HfGeSi4N8 (I-4) | PET-MAD-S 1.6 (machine-learned potential) (remark: doubtful: the cell and its end members may not have kept one structure) | energy of mixing from GeSi2N4 and HfSi2N4 in the I-42d structure 59.29 meV/atom